Compound & System & Method & Remark & Result \\
\hline
a shorted capacitor of wurtzite Al0.67Sc0.33N (0001) between Al(111) electrodes & 8 cation planes thick, ordered alloy with zigzag chains of the rarer cation, fcc Al strained to fit the film, abrupt single-domain model, with 1 N added for each outermost cation at its top interface & r²SCAN+rVV10 & not checked against measurements; an electrode reconstructed; a band edge is near the Fermi level in r2SCAN+rVV10, so carriers may spill into the film & difference between the polarities in the two interfaces' mean electron barrier (polarized up minus down) -0.90 eV \\
short-circuited metal-insulator-metal stack (metal: Pt(111), insulator: wurtzite Al$_{0.67}$Sc$_{0.33}$N(0001)) & 8 cation planes thick, ordered alloy with zigzag chains of the rarer cation, fcc Pt strained to fit the film, abrupt single-domain model, with 1/3 N added for each outermost cation at its top interface & r²SCAN+rVV10 & not checked against measurements & difference between the polarities in the two interfaces' mean electron barrier (polarized up minus down) -0.20 eV; energy difference between the polarities (polarized up minus down) -0.39 J/m²; voltage on the top electrode that makes both polarities equally stable (to first order) 0.18 V \\
a shorted capacitor of polar (Pca21) Hf0.5Zr0.5O2 (001) between Mo(110) electrodes & 8 cation planes thick, ordered alloy, bcc Mo strained to fit the film, abrupt single-domain model, polarization counted from cubic fluorite, with Ti in place of all the outermost cations at its top interface & LDA on r²SCAN+rVV10 geometries & not checked against measurements & difference between the polarities in the two interfaces' mean electron barrier (polarized up minus down) 0.43 eV; energy difference between the polarities (polarized up minus down) -0.60 J/m² \\
shorted FeCAP made of (001)-oriented Pca21 Hf$_{0.5}$Zr$_{0.5}$O$_2$ and W(110) electrodes & 8 cation planes thick, ordered alloy, bcc W strained to fit the film, abrupt single-domain model, polarization counted from cubic fluorite, with W in place of all the outermost cations and 1 O added for each outermost cation at its top interface & RPBE on r²SCAN+rVV10 geometries & not checked against measurements & difference between the polarities in the two interfaces' mean electron barrier (polarized up minus down) -0.62 eV; energy difference between the polarities (polarized up minus down) -0.11 J/m² \\